Calculated properties

Q: What does DFT-r2SCAN give for CaZnSiGeN4 (space group I-4) (+2% biaxial strain in the (001) plane)?
A: The volume is 11.9 Å³/atom.

Task: estimate the rVV10 result for C₆H₆IN (space group P2₁/m).
Answer: volume 11.6 Å³/atom

Q: What does GFN1-xTB (tight binding) give for GaB₅P₆ (space group P3m1) (+3% biaxial strain in the (10-10) plane)?
A: The volume is 14.2 Å³/atom.

Q: What does DFT-r2SCAN give for ZrFeGa₅ (space group P4/mmm)?
A: The volume is 15.9 Å³/atom.